{"formula": "Mg14InSn", "sg": "P4/mmm", "case": "N_i^{×}, 32-site supercell, all Δμ = 0 relative to the elemental phases", "xc": "DFT (PBEsol)", "E_form [eV]": -1.5}
{"formula": "Ti3Ir4In", "sg": "P4/mmm", "case": "v_Ti^{×} (site 2 of 3), 32-site supercell, all Δμ = 0 relative to the elemental phases", "xc": "r2SCAN meta-GGA", "E_form [eV]": 2.1}
{"formula": "BaSrZn2Sn2", "sg": "P-3m1", "case": "neutral Sn vacancy, 24-atom cell, from the pure elements", "xc": "DFT-LDA", "remark": "doubtful: it includes the strain energy of another functional's geometry", "E_form [eV]": 3.4}
{"formula": "VAl4O7", "sg": "Cmcm", "case": "O_i^{×}, 24-site supercell, all Δμ = 0 relative to the elemental phases", "xc": "r2SCAN meta-GGA", "E_form [eV]": -2.5}
{"formula": "La2CN3Cl", "sg": "Cmmm", "case": "v_Cl^{×}, 28-site supercell, all Δμ = 0 relative to the elemental phases", "xc": "PET-OMat-S (machine-learned potential)", "E_form [eV]": 3.7}
{"formula": "Zr4AlGe7", "sg": "C2", "case": "Al_Ge^{×} (site 5 of 5), 48-site supercell, all Δμ = 0 relative to the elemental phases", "xc": "r2SCAN+SOC", "remark": "doubtful: it includes the strain energy of another functional's geometry", "E_form [eV]": 0.1}
{"formula": "NbCo5", "sg": "F-43m", "case": "v_Co^{×} (16-fold site), Nb-rich case, periodic cell with 24 atoms", "xc": "r2SCAN meta-GGA", "remark": "doubtful: it includes the strain energy of another functional's geometry", "E_form [eV]": 2.0}
{"formula": "Zr6Ti12O", "sg": "R-3m", "case": "H_i^{×}, 38-site supercell, all Δμ = 0 relative to the elemental phases", "xc": "optB88-vdW", "remark": "doubtful: it includes the strain energy of another functional's geometry", "E_form [eV]": -0.5}